Computed values

DFT-PBEsol predicts that Cs3RbN6Br2 [P4] has a lowest optical phonon frequency at Γ (imaginary shown as negative) of 40.95 cm-1, an average high-frequency dielectric constant of 2.902, an orientationally averaged refractive index in the long-wavelength limit of 1.704 and an optical anisotropy Δn (ne − no) of -0.111. r2SCAN+D3(BJ) gives HfZrSnSe6 [P312] (biaxial ε∥ = -0.5%, (0001) plane) a lowest optical phonon frequency at Γ (imaginary shown as negative) of 43.30 cm-1. DFT (r2SCAN) gives SrLa2AlO [P4/mmm] a mean atomic volume of 26.1 Å³ per atom. DFT (r2SCAN) gives CdAg2TiS4 [I-4] a static dielectric constant of 11.1. HSE06+D3 gives NaAlP2Se6 [C2] a unit-cell parameter a of 6.402 Å, a b-axis lattice constant of 11.10 Å, a cell parameter along the c axis of 7.217 Å, a density ρ of 3.951 g cm⁻³, an average nearest-neighbor distance ⟨dNN⟩ of 2.310 Å and a ∠(a, c) of the conventional cell of 106.2 °. PET-OMat-S (machine-learned potential) predicts that ScInAlN3 [P3m1] (remark: without LO-TO splitting) has a maximum zone-center phonon frequency (no LO-TO splitting) of 644 cm-1. rVV10 gives FeCo3S4 [I-42m] an electronic DOS in a window of about ±0.4 eV centered on the Fermi energy of 0.811 states/eV per atom, a near-EF spin polarization of 10.63 %, a modulus of rigidity (Hill average) of 29.27 GPa, a Hill Young's modulus EH of 73.44 GPa, a highest Γ-point phonon frequency of the simulation cell of 392.7 cm-1 and a largest single-site spin moment (m_max) of 0.480 Bohr magnetons. hybrid DFT (HSE06) predicts that ZrCd2 [Fddd] (remark: without LO-TO splitting) has a maximum zone-center phonon frequency (no LO-TO splitting) of 157 cm-1.